DFT results

At the r2SCAN+rVV10 level, orthorhombic InAsSe₃ [Fdd2] shows a density of 5.42 g/cm³, an energy above competing phases of -9 meV/atom and a cohesive energy of 3.18 eV/atom.
According to r²SCAN, LiHgPb2 [P4/mmm] has a density of 10.41 g/cm³, an energy above competing phases of 44 meV/atom, a cohesive energy of 2.06 eV/atom and a states at Fermi level of 0.39 per eV per atom.
At the r²SCAN level, MoCr3C2 [P-3m1] shows a density of 7.05 g/cm³, an energy above competing phases of 75 meV/atom, a cohesive energy of 5.20 eV/atom and a states at Fermi level of 0.50 per eV per atom.
According to r2SCAN+rVV10, tetragonal NiZnLa₂S₆ [P4/mnc] has a density of 5.00 g/cm³, an energy above competing phases of 237 meV/atom and a cohesive energy of 4.72 eV/atom.
According to r²SCAN, orthorhombic SnFe₉ [Cmmm] has a density of 8.21 g/cm³, an energy above competing phases of 31 meV/atom, a cohesive energy of 4.49 eV/atom and a states at Fermi level of 0.54 per eV per atom.
According to r²SCAN, orthorhombic Nb₇Ge₃ [Pnma] has a density of 8.35 g/cm³, an energy above competing phases of -2 meV/atom, a cohesive energy of 6.13 eV/atom and a states at Fermi level of 0.39 per eV per atom.
At the r²SCAN level, tetragonal AlZr₃ [P4₂/n] (spin-unpolarized) shows a density of 5.69 g/cm³, a cohesive energy of 5.37 eV/atom and a states at Fermi level of 1.241 per eV per atom. Measurements on AlZr3 (Pm-3m) find a density of 5.971 g/cm³ (X-ray density).
According to r2SCAN+rVV10, triclinic NbBi₂O₅ [P-1] has a density of 8.24 g/cm³, an energy above competing phases of 31 meV/atom, a cohesive energy of 5.28 eV/atom and a states at Fermi level of 0.03 per eV per atom.
At the r²SCAN level, orthorhombic Sr₅O₄ [Cmcm] shows a density of 4.22 g/cm³, an energy above competing phases of 28 meV/atom, a cohesive energy of 4.88 eV/atom and a states at Fermi level of 0.13 per eV per atom.
At the r²SCAN level, hexagonal AuGe [P6₃/mmc] (spin-unpolarized) shows a density of 11.41 g/cm³, a cohesive energy of 3.53 eV/atom and a states at Fermi level of 0.324 per eV per atom.
According to r2SCAN+rVV10, BaSrAg2Bi2 [Pnnm] has a density of 7.61 g/cm³, an energy above competing phases of 10 meV/atom, a cohesive energy of 3.33 eV/atom and a states at Fermi level of 0.00 per eV per atom.
According to r2SCAN+rVV10, orthorhombic Bi₃Pd₃Y [Pmm2] has a density of 10.78 g/cm³, an energy above competing phases of 135 meV/atom, a cohesive energy of 4.11 eV/atom and a states at Fermi level of 0.25 per eV per atom.
At the r²SCAN level, monoclinic ZnSrTe₂ [Cc] (spin-unpolarized) shows a density of 5.10 g/cm³ and a cohesive energy of 3.21 eV/atom.
According to r²SCAN, triclinic SrP₂Se₆ [P1] has a density of 3.76 g/cm³, an energy above competing phases of 32 meV/atom and a cohesive energy of 3.26 eV/atom.
According to r²SCAN, monoclinic Al₂RuSi [C2/m] has a density of 5.17 g/cm³, an energy above competing phases of 58 meV/atom, a cohesive energy of 5.06 eV/atom and a states at Fermi level of 0.17 per eV per atom.
At the r2SCAN+rVV10 level, monoclinic HfMn₂Se₄ [P2/c] shows a density of 6.58 g/cm³, an energy above competing phases of 39 meV/atom and a cohesive energy of 4.64 eV/atom.